Simulation summary

- Co₂Ni (#164), (0001)-oriented surface, 12.0-Å-thick slab: vdW-DF2 near-Fermi-level density of states (DOS, window half-width ≈ 0.2 eV) 1.165 states/eV per atom, spin polarization near EF -74.79 %, highest spin magnetic moment among all atomic sites 1.703 Bohr magnetons
- ThCu₂Ge₂, (100) surface slab, slab thickness of about 8 Å, surface indexed in the ordered cell: rev-vdW-DF2 near-Fermi-level density of states (DOS, window half-width ≈ 0.2 eV) 0.512 states/eV per atom
- K (#229), (111)-oriented surface, 16.8-Å-thick slab: RPBE near-Fermi-level density of states (DOS, window half-width ≈ 0.2 eV) 0.892 states/eV per atom
- Ru (#225), (110)-oriented surface, 6.7-Å-thick slab: PBEsol near-Fermi-level density of states (DOS, window half-width ≈ 0.2 eV) 1.164 states/eV per atom
- Co (#225), (111)-oriented surface, 6.0-Å-thick slab: WC near-Fermi-level density of states (DOS, window half-width ≈ 0.2 eV) 1.281 states/eV per atom, spin polarization near EF -76.94 %, highest spin magnetic moment among all atomic sites 1.729 Bohr magnetons
- TaTiS₂Se₂ (#12), freestanding sheet, 1L: PBE near-Fermi-level density of states (DOS, window half-width ≈ 0.2 eV) 0.451 states/eV per atom
- NbS₂ (#136), (100)-oriented surface, 12.0-Å-thick slab: PBEsol near-Fermi-level density of states (DOS, window half-width ≈ 0.2 eV) 0.729 states/eV per atom
- MnPtTe₂ (#164), (10-10)-oriented surface, 7.4-Å-thick slab: PBE near-Fermi-level density of states (DOS, window half-width ≈ 0.2 eV) 0.371 states/eV per atom, spin polarization near EF 6.34 %, highest spin magnetic moment among all atomic sites 4.202 Bohr magnetons
- Si₂C (#227), (001)-oriented surface, 6.1-Å-thick slab: PBEsol near-Fermi-level density of states (DOS, window half-width ≈ 0.2 eV) 0.361 states/eV per atom
- Si₃C, (11-20) surface slab, thickness ~8 Å, Sn replacing the outermost Si atoms: r²SCAN near-Fermi-level density of states (DOS, window half-width ≈ 0.2 eV) 0.285 states/eV per atom
- NiSnAs₂ (#160): LDA near-Fermi-level density of states (DOS, window half-width ≈ 0.2 eV) 0.630 states/eV per atom, average vF 5.101 10⁵ m/s
- 4H-NbSe₂, freestanding sheet, N = 3 layers: r²SCAN near-Fermi-level density of states (DOS, window half-width ≈ 0.2 eV) 0.840 states/eV per atom
- AuAg₃ (#194), (0001)-oriented surface, 7.1-Å-thick slab: LDA (remark: doubtful) near-Fermi-level density of states (DOS, window half-width ≈ 0.2 eV) 0.476 states/eV per atom
- rocksalt NbC: PBE near-Fermi-level density of states (DOS, window half-width ≈ 0.2 eV) 0.372 states/eV per atom, average vF 8.005 10⁵ m/s
- LaFe₂P₂ (#139), (101)-oriented surface, 3.6-Å-thick slab: PBE (remark: doubtful) near-Fermi-level density of states (DOS, window half-width ≈ 0.2 eV) 1.758 states/eV per atom
- Rh₃Al (#194), (0001)-oriented surface, 4.3-Å-thick slab: r²SCAN (remark: doubtful) near-Fermi-level density of states (DOS, window half-width ≈ 0.2 eV) 1.335 states/eV per atom
- rocksalt HfN (#225), (001)-oriented surface, 13.6-Å-thick slab: PBEsol near-Fermi-level density of states (DOS, window half-width ≈ 0.2 eV) 0.272 states/eV per atom
- NiAs-type VP, (10-10)-oriented surface, 10.7-Å-thick slab: PBEsol near-Fermi-level density of states (DOS, window half-width ≈ 0.2 eV) 0.878 states/eV per atom
- GaBNSb (R3m): PBEsol near-Fermi-level density of states (DOS, window half-width ≈ 0.2 eV) 0.129 states/eV per atom
- Mo3Se4 (R-3m), sheet, 2 layers: optB88-vdW near-Fermi-level density of states (DOS, window half-width ≈ 0.2 eV) 0.631 states/eV per atom
- TiSi (#65): PBEsol near-Fermi-level density of states (DOS, window half-width ≈ 0.2 eV) 0.539 states/eV per atom, average vF 4.411 10⁵ m/s
- C54 TiSi2 (Fddd): LDA near-Fermi-level density of states (DOS, window half-width ≈ 0.2 eV) 0.362 states/eV per atom
- B2 LuAu (#221), (110)-oriented surface, 12.3-Å-thick slab: r²SCAN (remark: doubtful) near-Fermi-level density of states (DOS, window half-width ≈ 0.2 eV) 0.570 states/eV per atom
- Pd (Fm-3m), (001) surface, 9.8 Å film: rVV10 near-Fermi-level density of states (DOS, window half-width ≈ 0.2 eV) 2.066 states/eV per atom
- Cu3Sn (P63/mmc), (0001) surface, 4.3 Å film: vdW-DF-cx near-Fermi-level density of states (DOS, window half-width ≈ 0.2 eV) 0.491 states/eV per atom
- Th₂Al (#140), (101)-oriented surface, 6.7-Å-thick slab: r²SCAN near-Fermi-level density of states (DOS, window half-width ≈ 0.2 eV) 1.305 states/eV per atom
- FeCo₅ (#187), (11-20)-oriented surface, 6.1-Å-thick slab: r²SCAN near-Fermi-level density of states (DOS, window half-width ≈ 0.2 eV) 0.764 states/eV per atom, highest spin magnetic moment among all atomic sites 3.074 Bohr magnetons
- Hf₄CN₃ (#12), (010)-oriented surface, 6.4-Å-thick slab: r²SCAN near-Fermi-level density of states (DOS, window half-width ≈ 0.2 eV) 0.450 states/eV per atom
- PtBi₂ (#139): LDA near-Fermi-level density of states (DOS, window half-width ≈ 0.2 eV) 0.449 states/eV per atom, average vF 7.468 10⁵ m/s
- In2SbBi (P4mm), sheet, 1 layer: vdW-DF-cx near-Fermi-level density of states (DOS, window half-width ≈ 0.2 eV) 0.239 states/eV per atom
- 1T-Nb2CS2 (P-3m1), sheet, 1 layer: LDA near-Fermi-level density of states (DOS, window half-width ≈ 0.2 eV) 0.283 states/eV per atom
- TaNbP₂ (#44), (100)-oriented surface, 10.0-Å-thick slab: PBE near-Fermi-level density of states (DOS, window half-width ≈ 0.2 eV) 0.513 states/eV per atom